An O atom (neighbours Ga at 1.84 Å (which has 4 O), In at 2.08 Å (5 O), In at 2.13 Å (5 O)) in amorphous InGaZnO4 of low density (4.75 g/cm³) (defect-free, quenched sample 4, 1 eV broadening, energy scale calibrated to ZnO's measured peak) was studied in LAK with a full core hole on r²SCAN geometries (remark: such values missed their lab check; a learned potential made the glass), where its O K-edge onset energy (σ = 0.25 Mb) equals 531.29 eV, its centroid energy of the O K-edge absorption spectrum between 528 and 548 eV equals 538.57 eV, its E_peak (O K-edge XAS, peak 1 of 3) equals 533.8 eV, its energy of the 2nd of 3 peaks in the O K-edge XANES equals 537.2 eV and its O K-edge absorption peak energy (3rd of 3 peaks) equals 545.9 eV.